Calculated properties

[DFT-r2SCAN] GdSc0.375Ga0.625O3 in #62, disordered solid solution: mean sizes of spin moments in atomic spheres (Gd) = 6.86 μB